At the r2SCAN meta-GGA level, Nb$_5$TiC$_4$ in C2/m, No. 12 shows a per-atom electron population of the occupied Ti(3d) states of 2.7, a titanium 3d band centre (filled states only, Fermi level at zero) of -3.38 eV, a per-atom electron population of the occupied Nb(4d) states of 4.0, a niobium 4d band centre (filled states only, Fermi level at zero) of -2.90 eV, a per-atom electron population of the occupied C(2p) states of 3.2 and a carbon 2p band centre (filled states only, Fermi level at zero) of -4.11 eV.
According to r2SCAN meta-GGA, Sn$_3$PdY$_3$ in C2/m, No. 12 has a per-atom electron population of the occupied Y(4d) states of 2.1, an yttrium 4d band centre (filled states only, Fermi level at zero) of -1.96 eV, a per-atom electron population of the occupied Pd(4d) states of 9.3, a palladium 4d band centre (filled states only, Fermi level at zero) of -3.35 eV, a per-atom electron population of the occupied Sn(5s) states of 1.3 and a tin 5s band centre (filled states only, Fermi level at zero) of -7.73 eV.
According to r2SCAN meta-GGA, Ac2ONF in P3m1 has a per-atom electron population of the occupied N(2p) states of 3.8, a DOS-weighted average of E − E$_{VBM}$ over occupied N 2p states of -0.88 eV, a per-atom electron population of the occupied F(2p) states of 5.5 and a DOS-weighted average of E − E$_{VBM}$ over occupied F 2p states of -5.54 eV.
According to r2SCAN meta-GGA, Mn3FeIr4 in Pmmm has a per-atom electron population of the occupied Mn(3d) states of 5.6, a manganese 3d band centre (filled states only, Fermi level at zero) of -3.21 eV, a per-atom electron population of the occupied Fe(3d) states of 6.5, an iron 3d band centre (filled states only, Fermi level at zero) of -3.83 eV, a per-atom electron population of the occupied Ir(5d) states of 8.0 and an iridium 5d band centre (filled states only, Fermi level at zero) of -3.44 eV.
At the r2SCAN meta-GGA level, La$_2$H$_2$TeSe in P-3m1, No. 164 shows a per-atom electron population of the occupied La(5d) states of 1.9, a per-atom electron population of the occupied La(4f) states of 0.2, a DOS-weighted average of E − E$_{VBM}$ over occupied La 4f states of -1.01 eV, a per-atom electron population of the occupied H(1s) states of 1.2, a DOS-weighted average of E − E$_{VBM}$ over occupied H 1s states of -1.98 eV and a per-atom electron population of the occupied Te(5s) states of 1.7.
According to r2SCAN meta-GGA, Sr2HfSnO6 in P21/c has a per-atom electron population of the occupied O(2p) states of 5.1 and a DOS-weighted average of E − E$_{VBM}$ over occupied O 2p states of -1.58 eV.
At the r²SCAN+U+rVV10 level, MgNiO$_2$H$_2$Cl$_2$ in P3m1, No. 156 shows a per-atom electron population of the occupied Cl(3p) states of 5.7 and a DOS-weighted average of E − E$_{VBM}$ over occupied Cl 3p states of -2.17 eV.
At the r2SCAN meta-GGA level, Ru$_3$Nb$_2$Ge$_2$ in R3m, No. 160 shows a per-atom electron population of the occupied Nb(4d) states of 4.0, a DOS-weighted average of E − E$_{VBM}$ over occupied Nb 4d states of -2.94 eV, a per-atom electron population of the occupied Ru(4d) states of 7.4, a DOS-weighted average of E − E$_{VBM}$ over occupied Ru 4d states of -2.78 eV, a per-atom electron population of the occupied Ge(4s) states of 1.3 and a DOS-weighted average of E − E$_{VBM}$ over occupied Ge 4s states of -9.43 eV.
At the r2SCAN meta-GGA level, Zn$_2$RhGe$_2$ in C2/m, No. 12 shows a per-atom electron population of the occupied Rh(4d) states of 8.6, a rhodium 4d band centre (filled states only, Fermi level at zero) of -3.15 eV, a per-atom electron population of the occupied Zn(3d) states of 10, a zinc 3d band centre (filled states only, Fermi level at zero) of -7.62 eV, a per-atom electron population of the occupied Ge(4s) states of 1.6 and a germanium 4s band centre (filled states only, Fermi level at zero) of -8.83 eV.
According to r2SCAN meta-GGA, TaHf$_3$Sc$_3$N$_8$ in R-3m, No. 166 has a per-atom electron population of the occupied N(2p) states of 4.2 and a nitrogen 2p band centre (filled states only, Fermi level at zero) of -4.54 eV.
At the r2SCAN meta-GGA level, Co$_3$V$_4$Nb$_2$C$_3$ in C2/c, No. 15 shows a per-atom electron population of the occupied Nb(4d) states of 4.2, a niobium 4d band centre (filled states only, Fermi level at zero) of -3.00 eV, a per-atom electron population of the occupied V(3d) states of 3.9, a vanadium 3d band centre (filled states only, Fermi level at zero) of -2.82 eV, a per-atom electron population of the occupied Co(3d) states of 7.7 and a cobalt 3d band centre (filled states only, Fermi level at zero) of -2.64 eV.
At the r²SCAN+U level, CoBa$_2$TeO$_6$ in Fm-3m, No. 225 shows a per-atom electron population of the occupied Ba(5p) states of 5.9, a DOS-weighted average of E − E$_{VBM}$ over occupied Ba 5p states of -10.45 eV, a per-atom electron population of the occupied Co(3d) states of 7.2, a DOS-weighted average of E − E$_{VBM}$ over occupied Co 3d states of -2.75 eV, a per-atom electron population of the occupied Te(5s) states of 0.7 and a DOS-weighted average of E − E$_{VBM}$ over occupied Te 5s states of -9.55 eV.
At the r2SCAN meta-GGA level, CoFe$_3$La$_2$ in R-3m, No. 166 shows a per-atom electron population of the occupied La(5d) states of 2.7, a lanthanum 5d band centre (filled states only, Fermi level at zero) of -2.33 eV, a per-atom electron population of the occupied La(4f) states of 0.2, a lanthanum 4f band centre (filled states only, Fermi level at zero) of -1.53 eV, a per-atom electron population of the occupied Co(3d) states of 7.8 and a cobalt 3d band centre (filled states only, Fermi level at zero) of -2.02 eV.
According to r²SCAN+rVV10, Bi$_2$AuAgBa$_2$ in P-6m2, No. 187 has a per-atom electron population of the occupied Ba(5p) states of 6.0, a barium 5p band centre (filled states only, Fermi level at zero) of -14.19 eV, a per-atom electron population of the occupied Ag(4d) states of 9.9, a silver 4d band centre (filled states only, Fermi level at zero) of -5.13 eV, a per-atom electron population of the occupied Au(5d) states of 9.8 and a gold 5d band centre (filled states only, Fermi level at zero) of -4.76 eV.
At the r2SCAN meta-GGA level, Ag$_2$LaO$_4$ in I4$_1$/a, No. 88 shows a per-atom electron population of the occupied O(2p) states of 4.9 and a DOS-weighted average of E − E$_{VBM}$ over occupied O 2p states of -3.03 eV.
At the r2SCAN meta-GGA level, Mo$_4$VNb$_5$ in P4/mmm, No. 123 shows a per-atom electron population of the occupied Nb(4d) states of 4.2, a niobium 4d band centre (filled states only, Fermi level at zero) of -2.07 eV, a per-atom electron population of the occupied V(3d) states of 3.8, a vanadium 3d band centre (filled states only, Fermi level at zero) of -1.45 eV, a per-atom electron population of the occupied Mo(4d) states of 5.3 and a molybdenum 4d band centre (filled states only, Fermi level at zero) of -2.02 eV.